Simulation summary

## LuYO4, thin film exposing the (010) face, thickness: approx. 7 Å, indexing: ordered cell
TM results
VBM depth below vacuum: 4.23 eV

## PbSe (space group P63/mmc), (10-10) surface, 14.6 Å film
DFT (PBEsol) results
VBM depth below vacuum: 4.49 eV

## MnZnF4 (010) surface (space group P21/c), film thickness 9.6 Å
DFT (r2SCAN) results
remark: not the ground state
VBM depth below vacuum: 6.26 eV

## Bi2SSe2 (010) surface (space group Pnma), film thickness 6.1 Å
DFT (r2SCAN) results
VBM depth below vacuum: 5.24 eV